Computed values

formula & symmetry & experiment & functional & result \\
\hline
AlVWO6 & Pbcn & - & r2SCAN+U & ρ 6.58 g/cm³; signed distance to the hull of all other phases (positive above) 24 meV atom⁻¹ \\
MgTiNi2Bi2 & I-42d & - & r²SCAN & ρ 8.86 g/cm³; signed distance to the hull of all other phases (positive above) 0 meV atom⁻¹; cohesive energy Ec 3.70 eV/atom \\
cubic GeS & Fm-3m & GeS (Pnma): cohesive energy = 715 kJ/mol, or 3.71 eV per atom (heats of formation); GeS (amorphous): density = 3.31 g/cm³ & r²SCAN & ρ 4.43 g/cm³; signed distance to the hull of all other phases (positive above) 163 meV atom⁻¹; cohesive energy Ec 3.56 eV/atom; DOS at the Fermi level 0.00 per eV per atom \\
Cs6CdIn6Sn6 & R-3 & - & r²SCAN & ρ 4.83 g/cm³; cohesive energy Ec 2.29 eV/atom \\
CsY2BiO6 & R-3 & - & r²SCAN & ρ 4.79 g/cm³; cohesive energy Ec 5.29 eV/atom \\
Co6GaP2 & P-62m & - & r²SCAN & ρ 8.01 g/cm³; signed distance to the hull of all other phases (positive above) 171 meV atom⁻¹; cohesive energy Ec 4.39 eV/atom; DOS at the Fermi level 0.54 per eV per atom \\
Eu2HoTaO6 & P21/c & - & r²SCAN & ρ 8.98 g/cm³; signed distance to the hull of all other phases (positive above) -16 meV atom⁻¹ \\
Na14Cu7Ti5Sn2O28 & C2/m & - & r2SCAN+U & ρ 4.63 g/cm³; signed distance to the hull of all other phases (positive above) 37 meV atom⁻¹ \\
CaMnO3 & Cmcm & - & r2SCAN+U & ρ 4.60 g/cm³; signed distance to the hull of all other phases (positive above) 44 meV atom⁻¹ \\
PdCr2F8 & P-1 & - & r2SCAN+U & ρ 4.14 g/cm³; signed distance to the hull of all other phases (positive above) 31 meV atom⁻¹ \\
Li3BaYCd2Sb4 & P21/m & - & r²SCAN & ρ 5.40 g/cm³; cohesive energy Ec 2.96 eV/atom \\
YZr3B8 & P6/mmm & - & r²SCAN & ρ 5.81 g/cm³; signed distance to the hull of all other phases (positive above) -4 meV atom⁻¹; cohesive energy Ec 6.84 eV/atom; DOS at the Fermi level 0.15 per eV per atom \\
Sc2ZrBC3 & P4/mmm & - & GGA-PBEsol & ρ 4.55 g/cm³; signed distance to the hull of all other phases (positive above) 24 meV atom⁻¹; DOS at the Fermi level 0.28 per eV per atom \\
ZnAl2SiN4 & P-42m & - & r²SCAN & ρ 4.10 g/cm³; signed distance to the hull of all other phases (positive above) 60 meV atom⁻¹; cohesive energy Ec 5.30 eV/atom \\
CuMg9O10 & C2/m & - & r2SCAN+U & ρ 3.94 g/cm³; signed distance to the hull of all other phases (positive above) 21 meV atom⁻¹ \\
Sc2TaC2N & P-3m1 & - & revTPSS & ρ 7.42 g/cm³; DOS at the Fermi level 0.13 per eV per atom \\
Lu2Ti2O7 & P21 & Lu2Ti2O7 (Fd-3m): density = 7290 kg/m³, or 7.29 g/cm³ & r2SCAN+U & ρ 7.42 g/cm³ \\
TaV7O & I-4m2 & - & GGA-PBEsol & ρ 8.02 g/cm³; signed distance to the hull of all other phases (positive above) 47 meV atom⁻¹; DOS at the Fermi level 0.93 per eV per atom \\
MgMnTi3O8 & R3m & - & r2SCAN+U & ρ 3.87 g/cm³; signed distance to the hull of all other phases (positive above) 127 meV atom⁻¹ \\
ordered Cd0.5Zn0.5Sb1.5As0.5 & P41 & - & r²SCAN & ρ 5.45 g/cm³; signed distance to the hull of all other phases (positive above) 27 meV atom⁻¹; cohesive energy Ec 2.26 eV/atom \\
MgSnP2 & P-4m2 & - & r²SCAN & ρ 3.42 g/cm³; signed distance to the hull of all other phases (positive above) 19 meV atom⁻¹; cohesive energy Ec 3.33 eV/atom \\
BaMgF4 & Cmc21 & density = 4.539 g/cm³ (orthorhombic, 293 K, X-ray density) & r²SCAN & ρ 4.54 g/cm³; signed distance to the hull of all other phases (positive above) 4 meV atom⁻¹; cohesive energy Ec 5.23 eV/atom \\
Sc2CoNi & Fm-3m & - & r2SCAN+rVV10 & ρ 5.53 g/cm³; signed distance to the hull of all other phases (positive above) 12 meV atom⁻¹; cohesive energy Ec 4.97 eV/atom; DOS at the Fermi level 0.34 per eV per atom \\
ZrN & R-3m & ZrN (Fm-3m): density = 7.35 g/cm³ (theoretical full density); ZrN (NaCl type, Fm-3m): cohesive energy = 7.25 eV per atom & r²SCAN & ρ 7.24 g/cm³; signed distance to the hull of all other phases (positive above) 33 meV atom⁻¹; cohesive energy Ec 7.15 eV/atom; DOS at the Fermi level 0.34 per eV per atom \\
Sc2Ti3B10 & P6/mmm & - & r²SCAN & ρ 4.16 g/cm³; signed distance to the hull of all other phases (positive above) 8 meV atom⁻¹; cohesive energy Ec 6.63 eV/atom; DOS at the Fermi level 0.21 per eV per atom \\
Y4Rh3PtSbTe3 & R3m & - & r2SCAN+rVV10 & ρ 8.23 g/cm³; signed distance to the hull of all other phases (positive above) 24 meV atom⁻¹; cohesive energy Ec 5.52 eV/atom \\
Mg2Al3CrS8 & R-3m & - & r²SCAN & ρ 2.76 g/cm³; signed distance to the hull of all other phases (positive above) 11 meV atom⁻¹; cohesive energy Ec 4.30 eV/atom \\
Pb2MnO4 & P42/mbc & - & r²SCAN & ρ 8.22 g/cm³; signed distance to the hull of all other phases (positive above) 36 meV atom⁻¹; cohesive energy Ec 4.47 eV/atom \\
Zn2BiSb3 & P21/c & - & r²SCAN & ρ 6.11 g/cm³; cohesive energy Ec 2.18 eV/atom \\
HfPtSi & F-43m & - & r²SCAN & ρ 11.92 g/cm³; signed distance to the hull of all other phases (positive above) 54 meV atom⁻¹; cohesive energy Ec 6.68 eV/atom \\
Li6Y2Mg11 & R-3m & - & r²SCAN & ρ 1.88 g/cm³; signed distance to the hull of all other phases (positive above) 67 meV atom⁻¹; cohesive energy Ec 1.93 eV/atom; DOS at the Fermi level 0.62 per eV per atom \\
Zr3S2 & P63/mmc & - & r²SCAN & ρ 5.78 g/cm³; signed distance to the hull of all other phases (positive above) 12 meV atom⁻¹; cohesive energy Ec 6.08 eV/atom; DOS at the Fermi level 0.21 per eV per atom \\